Q: What does transition-state theory with Eckart tunneling on ωB97M-V//ωB97X-D3(BJ) give for the gas-phase oxidative addition Rh(MeCp) + CH3OH → RhH(CH3O)(MeCp) (remark: this method missed its lab check on rates; needs a change of spin, so may be far slower; another path, which needs no crossing of spins, may set the rate; may be far slower at low pressure)?
A: The log10 of the high-pressure rate constant k∞ (cm³ molecule⁻¹ s⁻¹) on the singlet potential energy surface at T = 100 °C is -17.4, the log10 of the high-pressure rate constant k∞ (cm³ molecule⁻¹ s⁻¹) on the singlet potential energy surface at T = 200 °C is -17.0, the log10 of the high-pressure rate constant k∞ (cm³ molecule⁻¹ s⁻¹) on the singlet potential energy surface at T = 300 °C is -16.7 and the log10 of the high-pressure rate constant k∞ (cm³ molecule⁻¹ s⁻¹) on the singlet potential energy surface at T = 400 °C is -16.5.

Task: estimate the CCSD(T)//ωB97X-D3(BJ) result for the protonolysis reaction WO2Cl2(g) + H2O2(g) → WO2(OOH)Cl(g) + HCl(g) (remark: the same calculation in ωB97M-V missed its lab check on activation energies; its basis overbinds saddles with such heavy atoms, so the barrier is probably too low).
Answer: H(TS) − H(separated reactants) at 298 K on the singlet (S = 0) surface 31.8 kJ mol⁻¹

Task: estimate the r2SCAN on r2SCAN+rVV10 geometries result for an N atom (in C8H25N4Zr; bonded to 2 C and Zr; accepting an H bond from O; one of 3 alike) of reacted Zr(NMe2)4 (turned into C8H25N4Zr (with H from the slab, on O)) on β-Si3N4(0001) (6.0 OH/nm², 6.0 NH/nm²) (coverage 0.67 per nm²) (remark: the surface is metastable, as it has a lower form; other products may be lower).
Answer: Bader charge on N in the ground state -1.28 e, Bader charge of N with the core hole (hole charge included) -1.20 e, number of electrons gained by the adsorbate on core-hole formation from Bader analysis, which overestimates the charge transfer 0.11 and full span of initial-state N 1s XPS shifts within the set of like atoms (highest − lowest) 0.30 eV

Q: What does r2SCAN+rVV10 with HSE06 band edges + a polaron self-interaction correction give for Au on Cd's site in wurtzite CdSe (P63mc) (with the pure elements as reservoirs) (remark: not checked against measurements)?
A: The formation energy for EF in the middle of the band gap is 2.51 eV and the favoured charge state with the Fermi energy at the middle of the band gap is 0.00 e.